compound  case  theory  isotropic hyperfine parameter A_iso of ¹⁴N [MHz]  ¹⁴N dipolar HFCC A_dip (A∥ = A_iso + 2A_dip) [MHz]  ¹⁴N quadrupole coupling constant e²qQ/h [MHz]  quadrupole asymmetry parameter  net spin within the atom's Voronoi cell [electrons]  Ns↑ − Ns↓ in the atom's PAW sphere [electrons]
2H-aluminum nitride  scandium substituting for aluminum next to a vacant nitrogen site, charge 0, spin 1/2, about Cs symmetry, nucleus: N with 4 Al at 1.89 to 1.92 Å, 3.58 Å from the atom with the most spin, mean of 2 alike  DFT-HSE06  5.70  0.69  0.44  0.36  0.014  0.002